Formula	Space group	System	Theory	Result
NiAs-type SnCu	-	vanadium replacing tin, 1-in-16 replacement	DFT (PBEsol)	density of states within about 0.4 eV of the Fermi energy 0.407 states/eV per atom; electron spin polarization in an energy window around E_F 15.16 %; net spin magnetic moment per cell 2.931 μB; highest spin magnetic moment among all atomic sites 2.413 μB
Ti3Ir2NiInAl2	Amm2	Ni_Ir×, supercell of 27 atoms	HISS	density of states within about 0.4 eV of the Fermi energy 0.218 states/eV per atom
Rh5NiIn6	P2/m	Ni_In× (next to 6 In, 2 Ni and 6 Rh), supercell of 24 atoms	TM	density of states within about 0.4 eV of the Fermi energy 0.526 states/eV per atom
Ag9Ga2Sn16	Cm	closely spaced impurity pair	DFT (PBEsol)	density of states within about 0.4 eV of the Fermi energy 0.397 states/eV per atom
ZrV3C4	R-3m	O substituting for C (next to 6 V), 1 in 16	DFT (r2SCAN)	density of states within about 0.4 eV of the Fermi energy 0.418 states/eV per atom
ZrIr2Zn	Fm-3m	Au_Ir, 1-in-16 replacement	DFT (r2SCAN)	density of states within about 0.4 eV of the Fermi energy 0.314 states/eV per atom
TiTaPt2Al4	Pmm2	neutral Pt vacancy (next to 6 Al, 2 Pt, 2 Ta and 2 Ti), 32-atom cell	HSEsol	density of states within about 0.4 eV of the Fermi energy 0.471 states/eV per atom
TiMo3Se5Te3	P1	Se_i×, supercell of 24 atoms	MS-PBEl	density of states within about 0.4 eV of the Fermi energy 0.354 states/eV per atom
Pb2AsI	R3m	As_Pb× (3-fold site), supercell of 28 atoms	DFT (r2SCAN)	density of states within about 0.4 eV of the Fermi energy 0.175 states/eV per atom
A15 W3Si	Pm-3n	-	DFT (PBEsol)	density of states within about 0.4 eV of the Fermi energy 0.434 states/eV per atom
HfZr2	P-62m	Ta substituting for Zr (next to 6 Hf and 6 Zr), 25% Ta	DFT (PBEsol)	density of states within about 0.4 eV of the Fermi energy 1.202 states/eV per atom
Sc4Pt2PdAg	R-3m	-	hybrid DFT (HSE06)	density of states within about 0.4 eV of the Fermi energy 0.497 states/eV per atom
ordered PtGe0.5Sn0.5	Pmmn	Pt_Sn×, supercell of 32 atoms	r2SCAN+SOC	density of states within about 0.4 eV of the Fermi energy 0.401 states/eV per atom
La3PSe2	C2/m	-	DFT (r2SCAN)	density of states within about 0.4 eV of the Fermi energy 0.457 states/eV per atom
TiMo2NbSe8	Pmm2	Cl_Se (next to 1 Mo and 2 Ti), 1-in-16 replacement	rVV10	density of states within about 0.4 eV of the Fermi energy 0.587 states/eV per atom
Ti3NTe	Cmcm	Bi_Ti (site 2 of 2), 1-in-18 replacement	optB88-vdW	density of states within about 0.4 eV of the Fermi energy 0.667 states/eV per atom